Simulation summary

| compound | symmetry | method | hole mass (in the ab plane) [m_e] | hole mass (along c) [m_e] |
|---|---|---|---|---|
| NaGe₃SbTe₅ | R3m, no. 160 | r²SCAN+rVV10 | 0.37 | 0.74 |